First-principles data

r2SCAN predicts that C5MoZr4 (R-3m) has an elastic constant (C11) of 480 GPa, an elastic constant (C12) of 124 GPa, an elastic constant (C13) of 147 GPa, an elastic constant (C33) of 474 GPa, an elastic constant (C44) of 191 GPa and an elastic constant (C14) of 13.6 GPa.
r2SCAN gives trogtalite (cobalt diselenide) an elastic constant (C11) of 163 GPa, an elastic constant (C12) of 57.3 GPa and an elastic constant (C44) of 57.8 GPa.
r2SCAN predicts that S5SbSc7 (Cmcm) has an elastic constant (C11) of 159 GPa, an elastic constant (C12) of 75.5 GPa, an elastic constant (C13) of 61.3 GPa, an elastic constant (C22) of 141 GPa, an elastic constant (C23) of 73.3 GPa and an elastic constant (C33) of 165 GPa.
r2SCAN predicts that Cu3SSe2TaTe (Cm) has an elastic constant (C11) of 68.0 GPa, an elastic constant (C12) of 28.1 GPa, an elastic constant (C13) of 18.5 GPa, an elastic constant (C22) of 70.2 GPa, an elastic constant (C23) of 19.9 GPa and an elastic constant (C33) of 82.0 GPa.
r2SCAN+U gives MnO5PV (P-1) an elastic constant (C45) of 9.3 GPa, an elastic constant (C46) of -3.1 GPa and an elastic constant (C56) of 9.1 GPa.
r2SCAN gives C3S6Ta6Y (C2/m) an elastic constant (C44) of 58.7 GPa, an elastic constant (C55) of 58.7 GPa, an elastic constant (C66) of 94.0 GPa, an elastic constant (C15) of -0.5 GPa, an elastic constant (C25) of 3.6 GPa and an elastic constant (C35) of 2.1 GPa.
r2SCAN gives ErS2 (P21/c) an elastic constant (C44) of 69.0 GPa, an elastic constant (C55) of 40.2 GPa, an elastic constant (C66) of 45.5 GPa, an elastic constant (C15) of -0.7 GPa, an elastic constant (C25) of 3.7 GPa and an elastic constant (C35) of 7.3 GPa.
r2SCAN gives As2GeHf3 (Immm) an elastic constant (C44) of 47.0 GPa, an elastic constant (C55) of 134 GPa and an elastic constant (C66) of 47.2 GPa.